r2SCAN+U+rVV10, with HSE06's ε∞ run on monoclinic La2CoHfO6 in No. 14 finished: highest vibration at Γ, with the longitudinal shift = 701 cm⁻¹
r2SCAN+U, with HSE06's ε∞ run on monoclinic CaLaNiTaO6 in No. 7 finished: highest vibration at Γ, with the longitudinal shift = 780 cm⁻¹
r2SCAN, with HSE06's ε∞ run on monoclinic Nd3GdAl4O12 in No. 6 finished: highest vibration at Γ, with the longitudinal shift = 768 cm⁻¹